In3Ag5S4 (space group Cm) was studied in PBEsol (remark: without LO-TO splitting), where its highest optical phonon frequency at Γ equals 357 cm-1. NaCl-type ScP (under 8 GPa pressure) was studied in MACE-MPA-0 (machine-learned potential) (remark: without LO-TO splitting), where its highest optical phonon frequency at Γ equals 354 cm-1. CoV2 (space group Fm-3m) was studied in SevenNet-0 (machine-learned potential) (remark: without LO-TO splitting), where its highest optical phonon frequency at Γ equals 196 cm-1. Within PBE, LiTe<sub>2</sub>O<sub>6</sub> (space group Fd-3m) (remark: without LO-TO splitting) is found to have a highest optical phonon frequency at Γ of 563 cm-1.